First-principles data

Formula; Theory; Remark; Result
W2C(101) on top of Er(0001); r²SCAN+rVV10; -; "work per unit area to separate the interface into two free surfaces 4.22 J/m^2; d_min (film–substrate) 2.38 angstrom; ΔΦ (film relative to the substrate) 1.11 eV"
LaGa2(10-12)/SrIn2P2(10-10) interface; r²SCAN+rVV10 with HSE06 band edges; this method failed a lab check: a barrier's change between two metals on one substrate; "electron injection barrier 0.86 eV; hole injection barrier 0.14 eV"